Simulation summary

## NaCuS in Pnma
HSEsol results
formation energy: -0.76 eV/atom

## LaOI in P4/nmm
r2SCAN+D4 results
formation energy: -3.11 eV/atom

## Eu₅Nb₄O₂₀Tc in C2/c, #15
r²SCAN results
formation energy: -3.01 eV/atom

## PmLuO3 in Cm
GGA-PBEsol results
formation energy: -3.49 eV/atom

## Li9Sn in I41/a
r²SCAN results
formation energy: -0.19 eV/atom

## MnO₆Sr₂W in C2/c, #15
r²SCAN results
formation energy: -2.79 eV/atom

## Co₃InY₂ in P6₃/mmc, #194
r²SCAN results
formation energy: -0.17 eV/atom

## LaSeBr in P4/nmm
r2SCAN+rVV10 results
formation energy: -2.27 eV/atom

## double perovskite AgBr₆Cs₂Tl
r2SCAN+rVV10 results
formation energy: -1.22 eV/atom

## Br₆Cs₂KTl in Fm-3m, #225
r2SCAN+rVV10 results
formation energy: -1.47 eV/atom

## Co₃Fe₂O₈Ti in R-3m, #166
r²SCAN results
formation energy: -1.83 eV/atom

## LiCuO2 in Fd-3m
r²SCAN results
formation energy: -1.26 eV/atom